DFT results

crystal & symmetry & system & theory & remark & result \\
\hline
CNH$_{2}$* dissociation into NH$_{2}$* and C* on the Al/Rh-terminated RhAl(110) surface & - & - & harmonic transition-state theory on rev-vdW-DF2 & this method missed its lab check on barriers & log10 k$_{f}$(200 °C) in s⁻¹ -3.9; log10 k$_{f}$(300 °C) in s⁻¹ -0.9; log10 k$_{f}$(400 °C) in s⁻¹ 1.2; log10(k$_{rev}$/s⁻¹) at 300 °C, per site at unit coverages 7.1 \\
aqueous H$_{2}$O + Ge(OH)$_{3}$(OGeF$_{2}$(OH)) reaction that gives GeF$_{2}$(OH)$_{2}$ + Ge(OH)$_{4}$ & - & undissociated solutes at 1 mol L⁻¹ in pure water, no explicit solvent molecules & r²SCAN-D4/SMD//B3LYP-D4 & checked against only a few measurements & Δ$_{r}$G(25 °C) -7.8 kJ mol⁻¹ \\
bare molybdenum(110) & - & Mo(CO)6 adsorbed on a full inhibitor layer of hexanethiol (bound by HexSH → C6H13* + S* + ½ H2; 2.6 per nm²), less one molecule per cell,, A = 1.54 nm², P = 10 Pa & transition-state theory on optB88-vdW//r²SCAN+rVV10 & not checked against measurements; the adsorbed molecule has taken so much charge that it has all but reacted; with estimated vibrations & log10 θ$_{mol}$,eq (fractional, non-reactive) at 250 °C 0.0 \\
an O vacancy with added NH near the interface of amorphous SiO2 on amorphous InGaZnO4 (model 2) & - & 0.5 Å into the amorphous InGaZnO4 from interface 2 & HSE06 & one site in one model; the defect moves or rebonds away from this site; a lower structure may be missing; not checked against measurements & NH binding energy E$_{b}$ (vs. free radical, positive = bound, E$_{F}$ at a-InGaZnO$_{4}$ midgap) 2.05 eV; NH binding energy in the n-type limit (ε$_{F}$ at the CBM of amorphous InGaZnO$_{4}$, isolated-radical reference, positive means bound) 4.67 eV \\
the reactant complex of the gas-phase reaction Hf(CH3)2Cp2 + Si(OH)(OSiH3)3 → Hf(OSi(OSiH3)3)(CH3)2Cp + CpH & - & singlet; second reactant: a molecular model of a lone silanol; surface modeled: silica & ωB97X-D3(BJ) & - & d(H–C) for the bond formed by the reaction 3.02 Å; bond order (Mayer) of the H–C bond formed on going from reactants to products 0.00 \\
the reaction Rh(C2H4)2Cp(g) + 18 HCOOH(g) → Rh(s) + 27 CO(g) + 31/2 H2(g) + 9 H2O(g) & - & - & ωB97M(2) with measured sublimation enthalpies & the same calculation in ωB97M-V missed its lab check & ΔH$_{r}$ at 298 K 15.55 eV \\
Si(111) covered by 1 ML H (one per top Si atom) & - & etch step (*Si)SiF3 + H2O2(g) → *Si(OH) + SiF3(OH)(g) (H2O2 breaking the last Si-Si back bond; once the site has reacted with 2 HF), periodic surface cell, 1.15 nm² in area & HSE06-D3(BJ)//r²SCAN+rVV10 with a ωB97M-V cluster correction & not checked against measurements & adsorption energy before reaction (negative if bound) -0.27 eV; overall reaction energy, separated reactants to separated products -5.26 eV; reaction energy with products still adsorbed, relative to the separated reactants -5.70 eV; desorption energy (E$_{des}$) of the gas-phase product 0.44 eV \\
anatase TiO$_{2}$ co-doped with 1 Gd substituting for Ti and 1 interstitial H per 8 formula units & - & energetically most favorable arrangement found, stress-free cell (P1), referred to ideal anatase axes with a ≤ b, mechanically clamped single-domain response at 0 K & PBEsol & the same calculation in r2SCAN+rVV10 missed its lab check; the cell is polar, so this may be a frozen ferroelectric's response & min. principal dielectric constant (static) 25.3; intermediate principal static dielectric constant 40.4; largest eigenvalue of the static dielectric tensor 77.0 \\
Hf$_{2}$Si$_{2}$O$_{5}$N$_{2}$ in the amorphous state & - & reaction Hf-N + H2O → Hf-OH + H-N of one molecule with one Hf-N bond, a 2.12 Å bond chosen as representative, with 3 O and 2 N on the attacked Hf and 1 Si and 2 Hf on the leaving N, whose other bonds make 99° and 135° with it & r²SCAN+rVV10 & a learned potential made the glass; the attacked bond doesn't fully break & change in zero-point energy from the isolated gas molecule and empty glass to the transition state 0.00 eV \\
amorphous In-Ga-Zn oxide (In:Ga:Zn = 1:3:2) & - & O atom (bonded to 1 In, 1 Ga and 1 Zn; to 1 In, 1 Ga and 2 Zn without the defect; 2.56 Å from the defect) at an O vacancy (charge 0; the missing O was bonded to 2 In, 1 Ga and 1 Zn; nearest metals In at 1.8 Å, In at 1.9 Å, Ga at 2.2 Å, Zn at 2.5 Å and Ga at 3.6 Å) & LAK on r²SCAN geometries & such values missed their lab check; a learned potential made the glass & ¹⁷O QCC (C_Q) 3.26 MHz \\
reaction SiF* → F* + Si* on Si-terminated MnP-type RhSi(011) (axes b < a < c) & - & - & rev-vdW-DF2 & - & d$_{TS}$(F-Si), breaking bond 1.75 Å; imaginary frequency of the transition state (magnitude, rigid slab) 101 cm-1; total net Bader charge of the adsorbed species in the TS geometry 0.23 e; E$_{ZPE}$(TS) − E$_{ZPE}$(IS) -0.02 eV \\
gas-phase dissociation AcOMe⁻ (in loosely held pieces) → CH3C(O)OCH2⁻ + H & - & parent molecule: methyl acetate & ωB97M-V//ωB97X-D3(BJ) & not checked against measurements; the ion is at best metastable & D(0 K) 3.26 eV \\
HCl over fluorinated rutile SnO$_{2}$(110) bearing F at 4.7 nm⁻² in terminal and 4.7 nm⁻² in bridging sites & - & non-dissociative adsorption, θ = 0.78 nm⁻² & r²SCAN+rVV10 & not checked against measurements; depends on the slab's thickness & adsorption energy (negative if bound) -0.34 eV \\
Si$_{0.5}$Ge$_{0.5}$(100) with all dimers as OH–Si–Ge–H, alternating in orientation along the row & - & surface O atom (bonded to Si, and to Mo of the adsorbate; level with the adsorbate-free surface's top heavy atom) beside the adsorbed product of the step O-H* + MoO2Cl2 → O-MoO2Cl* + HCl, at a coverage of 0.82/nm² & r²SCAN on r²SCAN+rVV10 geometries & one random arrangement of the alloy; the product may have lower forms; less sure, as electrons probably drifted into a level that the hole pulls down & O Bader charge (core-hole state, incl. hole charge) -0.81 e \\
aqueous Si–Cl bond cleavage in Si(OH)$_{3}$-Cl by H2O with the assistance of HF & - & 3 extra explicit H2O, [etchant] = 1 M, direct route, no adduct & ωB97M-V/SMD//B3LYP-D4 & this method missed its lab check; the change with temperature is unreliable & activation free energy at 80 °C (largest rise from the reactants or any earlier minimum) 62.2 kJ mol⁻¹; common logarithm of the transition-state theory (TST) rate per bond per second in 1 molar etchant at 80 °C 3.7 \\
hydroxylated monoclinic ZrO2(-111), with 4.5 bridging OH per nm², carrying the product of O-H* + Ru(EtCp)2 → O-Ru(EtCp)* + EtCpH & - & H2 adsorbed, 1.33 nm² of surface per supercell & ωB97M-V//r²SCAN+rVV10 & not checked against measurements; the precursor's own reaction is doubtful & adsorption energy for molecular (undissociated) adsorption, negative if favourable -0.22 eV \\
reaction Pt(CH3)2(cod)(g) + 2 SiH2Cl2(g) → PtSi(s) + CH2CHCCH(g) + SiCl2(g) + 2 C2H2(g) + 3 H2(g) + 2 CH3(g) + 2 HCl(g) & - & cod: 1,5-cyclooctadiene & rev-vdW-DF2 & this method missed its lab check, putting depositions too far uphill & ZPE-uncorrected reaction energy (electronic energies only) 12.39 eV; Gibbs reaction energy at 200 °C, all gases at 1 bar each 5.41 eV; Gibbs reaction energy at 300 °C, all gases at 1 bar each 4.17 eV; Gibbs reaction energy at 400 °C, all gases at 1 bar each 2.93 eV \\
interstitial H near the interface of h-BN on monolayer MoS2 & - & 3.6 Å into the h-BN from interface 2, bonded to 1 N at charge +1, bonded to 2 B at charge -1 & HSE06+D3(BJ) & one site in one model; one charge is only metastable; includes a wider rearrangement of the stack; not converged with the cell's size; this method missed its lab check & transition level above valence band of h-BN (+1/-1) 2.96 eV; transition level below conduction band of h-BN (+1/-1) 2.56 eV \\
the aqueous equilibrium [NiCl2(H2O)4] ⇌ [NiCl2(OH)(H2O)3]⁻ + H⁺ & - & - & PBE0-D3(BJ)/SMD//B3LYP-D4 with no outer waters and a literature proton hydration energy & the same calculation in ωB97M-V/SMD missed its lab check; the method's mean absolute error on like measurements is 4.1 log units & negative base-10 logarithm of the acid dissociation constant at 25 °C 15.9 \\
the reaction CH3O* → CH3* + O* on Al-terminated γ-TiAl(110) & - & - & optB88-vdW//rev-vdW-DF2 & not checked against measurements & reaction energy E$_{rxn}$, non-interacting separate adsorbates -1.36 eV \\
H interstitial in amorphous In-Ga-Zn-O (In:Ga:Zn = 5:1:6) & - & charge -1, hydroxyl O bonded to Zn at 1.99 and 1.99 Å and In at 2.49 Å, next O at 2.31 Å from H & r2SCAN & a learned potential made the glass; this method's wavenumbers just missed their lab check & harmonic wavenumber of the O–H stretching mode 3632 cm-1; oxygen–hydrogen bond length 0.971 Å; Bader charge of H 0.56 e \\
the reaction CH2NH2* → CH2* + NH2* on Al-terminated Al3Ta(110) & - & - & harmonic transition-state theory on optB88-vdW//rev-vdW-DF2 & the same calculation in rev-vdW-DF2 missed its lab check on barriers & log10 k$_{f}$(200 °C) in s⁻¹ -0.6; log10 k$_{f}$(300 °C) in s⁻¹ 2.0; log10 k$_{f}$(400 °C) in s⁻¹ 3.8; log10(k$_{rev}$/s⁻¹) at 300 °C, per site at unit coverages -5.4 \\
hexagonal TaSi$_{2}$ & - & - & r²SCAN + Boltzmann transport & this method missed its lab check & a-axis phonon-limited resistivity at 673 K 96.3 uOhm cm; ρ$_{ph}$ along the c axis at 673 K 53.4 uOhm cm; orientationally averaged phonon-limited resistivity at 673 K 76.0 uOhm cm \\
O* + NH$_{3}$* → OH* + NH$_{2}$* on Ru/Si-terminated CsCl-type RuSi(110) & - & - & RPBE//rev-vdW-DF2 & not checked against measurements & reaction energy E$_{rxn}$, non-interacting separate adsorbates 0.29 eV \\
amorphous SiO$_{2}$ with a methylated surface, used as a model of SiOCH, having 2.8 Si-CH$_{3}$ and 1.4 OH per square nanometer & - & reaction O-H* + MoO2Cl2 → O-MoO2Cl* + HCl at a full inhibitor layer of acetic acid (bound by AcOH + OH* → C2H3O2* + H2O; 0.7 per nm²), A = 1.45 nm², P = 10 Pa & transition-state theory on ωB97M-V//r²SCAN+rVV10 & not checked against measurements; one patch of a glass that a learned potential made; the slab may have a lower form; with estimated vibrations & activation energy for reaction out of the adsorbed state from the Arrhenius equation at 400 °C 1.19 eV; log k (base 10, k in s⁻¹) for the surface reaction from the adsorbed state at 400 °C 3.7; log10 of the reverse rate constant in s⁻¹ at 400 °C 7.8; log10 of the reactive sticking coefficient at 400 °C -9.4 \\
gaseous TiMeCl3 & - & name: trichloro(methyl)titanium & r²SCAN-D4//ωB97X-D3(BJ) & not checked against measurements & vertical IP 10.49 eV; AIE 9.64 eV; EA_vert 1.39 eV; adiabatic electron affinity (EA_a) 1.91 eV; vertical electron detachment energy of the anion 2.27 eV \\
La$_{5}$RuPb$_{3}$ & P6$_{3}$/mcm & - & r2SCAN & - & a-axis lattice constant 9.723 Å; lattice parameter c 7.157 Å \\
Ru2Al3 & I4/mmm & Ti on Ru's site & r2SCAN & - & defect relaxation volume (245-site supercell) 5.7 Å3; distance from the point-defect atom to the closest ruthenium atom 2.53 Å; Δr(Ti), displacement of the defect atom from the site centre 0.26 Å \\
Cu2O(100) with 5.6 bridging OH per nm² (a model of copper's native oxide) & - & reaction [C4H9O3P]H* + MoCl5 → [C4H9O3P]MoCl4* + HCl at a full inhibitor layer of butylphosphonic acid (bound by BuPO3H2 + OH* → PC4H10O3* + H2O; 5.6 per nm²), 1.43 nm² cell, gas at 10 Pa & transition-state theory on r²SCAN+rVV10 & not checked against measurements; from a constrained structure, not a true saddle; with estimated vibrations & log10 of the reactive sticking coefficient at 400 °C -32.5 \\
an extra Zn atom in hydrogenated amorphous silicon carbide (SiC:H) with 42% H & - & mean over cells' lowest sites & PBEsol on r²SCAN geometries & not checked against measurements; the glass is a bond-switching model; charge or spin leaves the guest in some cells; a charge between them is left out, as it didn't stay on the guest & E(0/+2) - E$_{VBM}$ 0.03 eV \\
gaseous AlMe3(NCMe)⁻ & - & doublet, anion of: (acetonitrile)trimethylaluminium & ωB97X-D3(BJ) & - & q$_{Hirshfeld}$(Al) 0.44 e; sum of Hirshfeld atomic charges within each CH3 ligand -0.33 e; Hirshfeld charge on the acetonitrile ligand -0.45 e; Hirshfeld spin density on Al 0.05; spin population (Hirshfeld) of each Me ligand 0; Hirshfeld spin population on the acetonitrile ligand 0.94 \\
gas-phase dissociation SiMe2I2⁺ (rearranged) → SiMeI2 + CH3⁺ & - & - & ωB97M-V//ωB97X-D3(BJ) & not checked against measurements & D(0 K) 4.77 eV \\